interstitial H near the a-ZrO₂/a-Al₂O₃ interface, 0.3 Å into the amorphous Al2O3 from interface 2, bonded to 1 O at charge +1, bonded to 2 Zr at charge -1 by HSE (remark: one site in one model; a metastable level; the H stays a proton, with its electrons on the stack's own atoms; this method missed its lab check) => +1/0 trap level above the valence band edge of amorphous ZrO₂ 4.71 eV, separation between the amorphous ZrO₂ conduction-band edge and the +1/0 trap level, E_C − E_t 0.35 eV, +1/0 trap level above the valence band edge of amorphous Al₂O₃ 4.32 eV, separation between the amorphous Al₂O₃ conduction-band edge and the +1/0 trap level, E_C − E_t 1.12 eV, 0/-1 trap level above the valence band edge of amorphous ZrO₂ 2.42 eV, separation between the amorphous ZrO₂ conduction-band edge and the 0/-1 trap level, E_C − E_t 2.64 eV
an O vacancy near the interface of amorphous ZrO2 on amorphous SiO2, 2.0 Å into the amorphous ZrO2 from interface 2, at a site bonded to 3 Zr by TASK (remark: one site in one model; a metastable level in HSE06; the glass itself may hold the carrier; not converged with the cell's size; a lower structure may be missing; the same calculation in HSE06 missed its lab check) => +2/+1 trap level above the valence band edge of amorphous ZrO₂ 4.56 eV